Calculated properties

- BaSr3O8 [No. 69], -3% uniaxial deformation along [001]: GW (G0W0 from r2SCAN) computed min. direct gap 5.060 eV
- RaCrSeO6 [No. 149], at a pressure of 6 GPa: r2SCAN density of states within about 0.2 eV of the Fermi energy 0.463 states/eV per atom, spin polarization near the Fermi level 100 %, largest atomic spin magnetic moment 2.075 μB
- W3Si2 [No. 127]: optB86b-vdW density of states within about 0.2 eV of the Fermi energy 0.503 states/eV per atom
- tin selenide [No. 11], -1% uniaxial deformation along [100]: HSE06 (remark: doubtful) harmonic mean of the directional hole effective masses 0.142 m_0 [measured: unstrained SnSe (orthorhombic, Pnma): hole mass 0.15 m_e (density-of-states)]
- SrB2PtO6 [No. 148]: PBEsol median of the energy distribution of optical transitions 6.660 eV
- Zr6AuSn [No. 200]: AM05 cell volume per atom 20.8 Å³ per atom
- carbon ditelluride [No. 136]: r2SCAN+rVV10 CBM effective mass 0.61 m_0
- Pd6PbSb [C2/m], P4/mmm order: PBEsol density of states within about 0.4 eV of the Fermi energy 0.436 states/eV per atom